First-principles data

Within Boltzmann equation in r2SCAN+U, NiSnF4 (P-1) (temperature: 60) (remark: without scattering by spins) is found to have a mean lattice thermal conductivity at 60 K by the Boltzmann equation in r2SCAN+U of 6.45 W/(m K), a lattice thermal conductivity in its worst direction at 60 K by the Boltzmann equation in r2SCAN+U of 4.63 W/(m K) and a ratio of the best direction's lattice thermal conductivity to the worst's at 60 K by the Boltzmann equation in r2SCAN+U of 1.76.